Computed values

HSE run on Ag6 Al6 Ca1 in C2/m, monoclinic, neutral antisite Ca on the Ag sublattice (site 1 of 3), 26-atom cell, from the pure elements (remark: doubtful: it includes the strain energy of another functional's geometry) finished: ΔE_f = -0.8 eV
LDA run on Cu1 In2 Ni2 in P3m1, trigonal, (11-20) surface plane, 8.4 Å film finished: electronic DOS in a window of about ±0.2 eV centered on the Fermi energy = 0.635 states/eV per atom
r2SCAN+SOC run on Bi1 Mg2 Pd1 in P4/mmm, tetragonal, neutral antisite Pd on the Mg sublattice, 32-atom cell finished: electronic DOS in a window of about ±0.4 eV centered on the Fermi energy = 0.337 states/eV per atom
r²SCAN run on As2 Ga5 P2 Sb1 in C2, monoclinic, (100) surface plane, 17.9 Å film finished: valence band maximum below the vacuum level = 4.9 eV
HSE12s run on GaAlNAs in P2221 finished: electronic DOS in a window of about ±0.4 eV centered on the Fermi energy = 0.119 states/eV per atom
GGA-PBEsol run on As1 Cu2 Ni1 S4 in I-42m, tetragonal finished: enthalpy of formation = -0.3 eV atom⁻¹
GW (G0W0@r2SCAN) run on Zn6Se4TeS in C222 finished: computed E_gap = 2.5 eV
HSE run on Au4 Ba3 La1 in P4/mmm, tetragonal, Pt substituting for Au (8-fold site), 1 in 16 finished: electronic DOS in a window of about ±0.4 eV centered on the Fermi energy = 0.638 states/eV per atom
LDA+U run on Cl1 H1 Ni1 O1 in Cm, monoclinic, Sb substituting for Ni, 1 in 9 finished: computed largest gap near E_F = 2.466 eV, computed HOMO-LUMO gap = 0.092 eV
GGA-PBEsol run on Co12 Ir1 Nb8 Ru3 in R-3m, rhombohedral (remark: doubtful: the cell and its end members may not have kept one structure) finished: Nb2IrCo3–Nb2RuCo3 mixing energy (R-3m endmembers as reference) = 0.679 meV per atom
HSE run on Al1 Ga1 Mg1 Se2 Te2 in P1, triclinic, Bi substituting for Se (site 1 of 2), 1 in 10 finished: ΔE_sub = 2.6 eV
PET-MAD-S 1.6 (machine-learned potential) run on Mg4Pd3 in R-3, neutral Pd-on-Mg antisite (next to 7 Mg and 7 Pd), 28-atom cell, Mg-rich finished: ΔE_f = 1.8 eV
r2SCAN-L run on Nb1 Sn4 Ta1 in I4/mcm, tetragonal, Pb substituting for Sn, 1 in 16 (remark: doubtful: it includes the strain energy of another functional's geometry) finished: ΔE_sub = 0.5 eV
r²SCAN run on Ge3 Y5 in P63/mcm, hexagonal, Sc substituting for Ge, 8.33% Sc finished: cell length a = 8.545 Å, lattice parameter c = 6.434 Å, doped-site bond distance d_avg, averaged over the 11 nearest neighbours = 3.258 Å, relative variation of the volume per atom = 1.432 %
HSE run on Co6 Ga5 Hf1 in Cmmm, orthorhombic, (010) surface plane, 12.2 Å film finished: computed E_gap = 0.0 eV
HSE run on Sb1 Ta1 Ti2 in P42/mmc, tetragonal, neutral antisite Ti on the Sb sublattice, 32-atom cell finished: electronic DOS in a window of about ±0.4 eV centered on the Fermi energy = 0.942 states/eV per atom
r²SCAN run on Al1 Ge2 Pb1 Ti4 in P2/m, monoclinic finished: electronic DOS in a window of about ±0.4 eV centered on the Fermi energy = 0.537 states/eV per atom
GGA-PBEsol run on Rh1 Ta1 in P4/mmm, tetragonal, (101) surface plane, 4.6 Å film finished: work function = 4.8 eV
r²SCAN run on Bi3 Se2 Te2 in C2/m, monoclinic finished: shortest interatomic distance = 2.929 Å
GGA-PBEsol run on K1 Sc1 Se2, (11-20)-oriented film, about 14 Å thick (on the ordered crystal's own axes), with Rb for the outermost K finished: electron affinity = 2.7 eV
MS0 run on Au2 Ba1 Ca1 in Fm-3m, cubic, (110) surface plane, 5.3 Å film (remark: doubtful: it includes the strain energy of another functional's geometry) finished: surface formation energy = 0.4 J/m2
r2SCAN+rVV10 run on Ge1 Ni1 O3 in R-3, rhombohedral finished: maximum local spin moment = 1.681 μB
OFR2 run on Ca1 Ge4 Mg2 Sr1 Zn2 in C222, orthorhombic finished: computed E_gap = 0.0 eV
HSEsol run on Br1 H1 I1 Y1 in R3m, rhombohedral, 2D sheet, 3 layers finished: computed direct gap E_g,dir = 3.944 eV
r²SCAN run on BaAg2Al in R-3m, (10-10) surface, 7.9 Å film finished: surface formation energy = 0.9 J/m2
r²SCAN run on Mo1 N2 Ta1 in P-3m1, trigonal, (11-20) surface plane, 8.6 Å film finished: surface formation energy = 2.5 J/m2
GGA-PBEsol run on Al1 Cu4 Pt3 in R3m, rhombohedral finished: bulk modulus = 196 GPa
HSE run on Br1 Cl1 O2 Sc2, 2D sheet (remark: doubtful) finished: electron affinity = 3.4 eV
HSE12s run on As1 S2 Sb2 in C2/m, monoclinic finished: computed largest gap near E_F = 0.570 eV, computed HOMO-LUMO gap = 0.570 eV
LDA run on Ca3 I17 Mn6 S1 in Cm, monoclinic finished: maximum local spin moment = 4.437 μB
GGA-PBEsol run on Co1 Si1 Zr1 in Pnma, orthorhombic, (001) surface plane, 10.6 Å film finished: electronic DOS in a window of about ±0.2 eV centered on the Fermi energy = 0.867 states/eV per atom
r²SCAN run on Al2 Nb1 Ti1 in P4/mmm, tetragonal, neutral antisite Ti on the Al sublattice, 32-atom cell finished: electronic DOS in a window of about ±0.4 eV centered on the Fermi energy = 0.615 states/eV per atom